Compound; Space group; Case; measured; Functional; Result
MgGeO3 ilmenite; -; -0.5% uniaxial strain along [0001]; unstrained MgGeO3 (phase not stated): refractive index 1.759 (at 589 nm, greatest principal value); HSE06+BSE; index of refraction at 589 nm (excitons included) 1.921
Al2AgBa; R-3m; on the lattice of BaAgZn2; -; GGA-PBEsol; "near-Fermi-level density of states (DOS, window half-width ≈ 0.2 eV) 0.835 states/eV per atom; ⟨v_F⟩ 3.607 10⁵ m/s"
W2AlInO8; P-3m1; -; -; r²SCAN; E_form -2.32 eV atom⁻¹
Co3Ru6Mo; P3m1; +2% biaxial strain in the (10-10) plane; -; GGA-PBEsol; mean atomic volume 13.1 Å^3/atom
TaK3SeTe3; R3m; -0.5% uniaxial strain along [0001]; -; HSE; theoretical energy gap 2.07 eV
BiHgBaNa; F-43m; +1.5% biaxial strain in the (111) plane; -; MS2; theoretical energy gap 0.68 eV
MgZr8; P6/mmm; -; -; GGA-PBEsol; E_form 0.01 eV atom⁻¹
MoMg2O5; Cmcm; at 15 GPa; -; GLLB-SC; directionally averaged hole effective mass (harmonic mean) 1.760 m0